Heusler ScPd2In (Fm-3m), Ni_Pd, 1/16 substitution / HSE06 / substitutional energy 1.16 eV
AlNbO4 (P2/c), neutral V_O (next to 2 Al and 1 Nb), 48 atoms per supercell, pure elements as reference / r2SCAN / formation energy E_f 6.24 eV
Hf3Ta2S3Se7 (P3m1), neutral V_Ta (site 2 of 2), 45 atoms per supercell, pure elements as reference / r²SCAN+D3(BJ) (remark: doubtful) / formation energy E_f 3.59 eV
NbS (P-3m1), Sn_Nb, 1/18 substitution / TM (remark: doubtful: it includes the strain energy of another functional's geometry) / substitutional energy 3.23 eV
BaNbP2O8 (C2/m), Cl_O (site 2 of 3), 1/24 substitution / r2SCAN / unit-cell parameter a 8.629 Å / unit-cell parameter b 5.411 Å / c-axis lattice parameter 7.727 Å / mean nearest-neighbor distance dNN of the dopant site 2.094 Å / relative variation of the volume per atom 2.511 %
Ba3Er2O5Cl2 (I4/mmm) / SCAN+rVV10 / computed largest energy gap near the Fermi level 3.107 eV / computed energy gap between occupied and unoccupied states 3.107 eV
GaSb(0001) surface (R-3m), 14.2-Å-thick slab / PET-MAD-S 1.6 (machine-learned potential) / surface formation energy 0.65 J/m2
Sn5HgSe6 (C2/m), neutral Se vacancy (site 1 of 2), 36-atom cell, from the pure elements / GAM (remark: doubtful: it includes the strain energy of another functional's geometry) / formation energy E_f -0.31 eV